DFT results

According to transition-state theory on r2SCAN+rVV10, the reaction O-H* + Hf(NMe2)4 → O-Hf(NMe2)3* + HNMe2 (Hf(NMe2)4 = tetrakis(dimethylamido)hafnium) at a full inhibitor layer of acetic acid (bound by AcOH + OH* → C2H3O2* + H2O; 3.8 per nm²), less one molecule per cell, on disordered RuO2 layer on Ru(0001), with 3.8 OH per nm² (a model of ruthenium's native oxide) (1.57 nm² cell, gas at 10 Pa) (remark: not checked against measurements; from a constrained structure, not a true saddle; one patch of a glass that a learned potential made; other bonds change too; the reference layer relaxed to a lower form; with estimated vibrations) has a log10 of the reverse rate constant in s⁻¹ at 250 °C of 12.4 and a lg of the reactive collision probability at the surface at 250 °C of 0.0. At the r2SCAN-D4//ωB97X-D3(BJ) level, the gas-phase EI fragmentation pathway InCl2(NH3) + e⁻ → [InCl2]⁺ + NH3 + 2e⁻ (remark: not checked against measurements) shows a thermochemical threshold E_th(0 K) of 9.15 eV. At the r2SCAN+rVV10 level, polar orthorhombic (space group No. 29) ZrO2 with Ge on 3.12% of cation sites and uncompensated V_O on 3.12% of the O sublattice (cell relaxed to zero stress, single Zr31GeO62 SQS, all units switched together via the tetragonal structure) shows a mean anion displacement between the two polarization states, relative to the cations of 0.509 Å and an effective anion charge averaged over the switching path of -2.03 e. According to r2SCAN+rVV10, (3-aminopropyl)triethoxysilane adsorbed on bare Mo(110) (molecularly adsorbed at 0.65 per nm²) has a surface deformation energy of 0.20 eV, a deformation energy of the adsorbate of 0.98 eV, an adsorbate-surface interaction energy relative to the deformed fragments of -3.98 eV and an E_ads,nl (nonlocal dispersion part of the adsorption energy) of -1.16 eV. According to PBEsol + Boltzmann transport, Si-terminated C11b-WSi2(001) surface, atomically flat and clean ((W) subsurface layer 1.29 Å below the top layer as cut, p(1×1) cell) (remark: the same calculation in r2SCAN missed its lab check on pure metals) has a drift-momentum loss fraction 1 − p on electron scattering (specular = 0) of 0.000, a (ρ − ρ_bulk)·d per surface of a thick film of 0.02 μΩ cm nm, a surface diffuseness 1 − p of the unrelaxed structure (0 = fully specular) of 0.000 and a resistivity size-effect coefficient per surface, Δρ × t, thick-film limit, diffuse limit (p = 0) of 53.19 μΩ cm nm. According to r2SCAN ΔSCF, an oxygen divacancy (V_O–V_O) in α-SnO (charge 0, atom: O with 4 Sn at 2.21 to 2.26 Å, 2.6 Å from the defect) (remark: such values missed their lab check) has a change in oxygen 1s binding energy from its perfect-crystal value of -0.04 eV, an initial-state term of ΔE_B(O 1s) (defective minus perfect crystal) of 0.14 eV and a ΔE_B(O 1s) due to final-state effects (vs. the pristine host) of -0.18 eV. At the HSE06 ΔSCF level, a Si atom (bonded to 4 O at 1.59 to 1.64 Å; 3.5 Å from the defect's centre; 0.6 Å into the amorphous SiO2 from the interface) at interstitial H (charge +1; 0.4 Å into the orthorhombic Hf0.5Zr0.5O2 from the interface) in a stack of orthorhombic Hf0.5Zr0.5O2(100)/amorphous SiO2 stack (remark: atoms' shifts narrowly missed their lab check; one small model of the interface; the alloy is an ordered stand-in; the frozen core made Si's shifts 12% too large in test molecules) shows a Si 2p core-level shift (CLS) referenced to the same atom in the defect-free cell of 0.22 eV. According to r2SCAN+rVV10, the 180° domain wall on (100) in polar orthorhombic (Pca21) ZrO2 (biaxially strained by +1% in the plane normal to the polar axis, with the tetragonal pattern kept and the polar layers offset by half a cell) has a d_mean(Zr) inside a domain of 2.170 Å, an avg. Zr bond length, DW region of 2.180 Å and a ⟨d(Zr)⟩, saddle point of wall motion of 2.166 Å. According to r2SCAN, the Σ37 (610)[001] symmetric tilt grain boundary in bcc W has a largest interstitial void radius, measured to the nearest nucleus of 2.37 Å. At the PBEsol level, the tetragonal (P42/nmc) phase of Hf0.5Zr0.5O2 doped with Fe on 12.5% of cation sites, with 3.12% of the O sites vacant for charge compensation (σ = 0, single SQS configuration, Hf14Zr14Fe4O62) (remark: the same calculation in r2SCAN+rVV10 missed its lab check; the tetragonal cell is distorted, and is tetragonal only on average) shows a total energy relative to the ferroelectric orthorhombic phase (Pca21) of -23.7 meV per formula unit. According to LAK + Boltzmann transport with a constant mean free path, Hf5NiSb3 in P6_3/mcm (r2SCAN-optimized geometry) (remark: the same calculation in r2SCAN missed its lab check; the mean Hall coefficient's sign depends on the scattering that is assumed; so anisotropic that a polycrystal's value can lie far from the mean) has a 295 K ordinary Hall coeff. (low field, B along a, − for electrons, + for holes) of 3.59 ×10⁻¹⁰ m³/C, a normal Hall coefficient at 295 K in a weak magnetic field parallel to c (negative for n-type conduction) of 0.288 ×10⁻¹⁰ m³/C and an ordinary Hall coefficient R_0 in the weak-field limit at 295 K, averaged over directions (negative for electron-like carriers) of 2.49 ×10⁻¹⁰ m³/C. According to rev-vdW-DF2//r2SCAN+rVV10, Si(OEt)4 adsorbed on amorphous InGaZnO4 with 6.9 OH per nm² (molecularly adsorbed at 0.86 per nm²) (remark: not checked against measurements; partly dissociated, with a bond stretched by over 18%; one small patch, and a learned potential made the glass; the surface is metastable, as it has a lower form; a bond of the surface opens) has a ΔE_ads (negative means binding) of -1.41 eV. At the r2SCAN+rVV10//rev-vdW-DF2 level, the reaction cyclo[CCCH2CH2CCCH2CH]* + O* → cyclo[CCCH2CHCCCHCH2]* + OH* on Ir(211) (remark: not checked against measurements) shows a reaction energy E_rxn, non-interacting separate adsorbates of 0.03 eV. At the PBE0-D3(BJ)/SMD//B3LYP-D4 level, F⁻-mediated aqueous Si–N bond hydrolysis in the Si(NH2)2F-NHSiH3 cluster model of SiN_x (3 added explicit waters, c(etchant) = 1 mol/L, along the associative path) (remark: this method missed its lab check) shows a Gibbs free energy of the third intermediate (adduct) relative to the separated reactants at 25 °C of 35.7 kJ mol⁻¹, a free energy of the Si–N bond-breaking transition state TS4 relative to the isolated reactants at 25 °C of 41.6 kJ mol⁻¹ and a Gibbs free energy change from the separated reactants to the product complex at 25 °C of -35.0 kJ mol⁻¹. At the PBEsol level, wurtzite AlN alloyed with Zn and Ti at 8.33% and 8.33% of the cation sites, respectively ((0001) film, biaxial strain ε = +1%, one quasi-random cation arrangement in an Al40Zn4Ti4N48 cell) (remark: not checked against measurements) shows an a of 3.176 Å and a cell parameter c of 4.954 Å. According to optB88-vdW//r2SCAN+rVV10, bis(ethylcyclopentadienyl)ruthenium adsorbed on a full inhibitor layer of (3-aminopropyl)triethoxysilane (bound by APTES + H* → SiC7H18NO2* + C2H6O; 1.4 per nm²) on amorphous SiO2 with 4.1 OH/nm² (1.45 nm² supercell) (remark: not checked against measurements; one patch of a glass that a learned potential made; the slab has a lower form) has a molecular adsorption energy, E(surface + molecule) − E(surface) − E(molecule) of -1.12 eV. According to PBE0-D3(BJ)//ωB97X-D3(BJ), the gas-phase reaction Ru(chd)(CO)2 + Si(OH)3(Si(OH)3) → Ru(Si(OH)3)2(chd)(CO)2 (second reactant: a molecular model of an oxygen vacancy, which is an Si-Si bond; surface modeled: silica; chd: 1,3-cyclohexadiene) (remark: not checked against measurements) has a singlet TS enthalpy relative to isolated reactants (T = 298 K) of -18.7 kJ mol⁻¹. At the ωB97M-V//ωB97X-D3(BJ) level, gaseous RuCpMe (name: (cyclopentadienyl)(methyl)ruthenium) (remark: not checked against measurements) shows an IP_vert of 7.18 eV, an adiabatic ionization potential of 6.90 eV and a vertical electron affinity of 0.05 eV. At the LDA level, rock-salt MgO ((001) film at -2% biaxial strain, space group I4/mmm, pseudocubic axes a ≤ b, single domain at 0 K and fixed strain) (remark: not checked against measurements; r2SCAN+rVV10 misses the rise in permittivity seen in real (Be,Mg)O films) shows a through-thickness large-signal dielectric constant κ for a ±1 MV/cm field swing of 11.7, a field-induced polarization perpendicular to the film at 1 MV/cm of 0.95 μC/cm² and an energy density ∫E dP on charging to 1 MV/cm along the surface normal of 0.48 J/cm³. At the rev-vdW-DF2 level, Sn_P in free-standing monolayer phosphorene (remark: the same atoms are lower as another defect; such values missed their lab check) shows a (1+/0) CTL above the VBM of -0.75 eV, a (1+/0) CTL below the CBM of 1.54 eV and a Fermi-level position of the +1/0 charge-state transition, with the vacuum level as zero of -5.91 eV. According to B2GP-PLYP-D3(BJ)//ωB97X-D3(BJ), the gas-phase dissociative ionization e⁻ + SiMe3(iPr) → SiMe3⁺ + iPr + 2 e⁻ (remark: not checked against measurements) has a thermochemical threshold E_th(0 K) of 9.70 eV. At the r2SCAN-D4//ωB97X-D3(BJ) level, the dissociation of CuH2 into CuH and H in the gas phase (remark: not checked against measurements; the double hybrid and the other functionals disagree) shows an energy required to break the bond at T = 0 K of 1.61 eV. At the ωB97M-V//ωB97X-D3(BJ) level, gas-phase cleavage of the Sb⁺–F bond in SbF⁺ to give Sb⁺ and F (remark: not checked against measurements; an atom's spin-orbit lowering may be too small) shows a ΔE_diss(0 K) of 4.18 eV. At the CCSD(T)//ωB97X-D3(BJ) level, dissociative electron capture by gaseous SbHF2 to give SbHF + F⁻ (remark: not checked against measurements) shows a thermochemical threshold E_th(0 K) of 1.36 eV.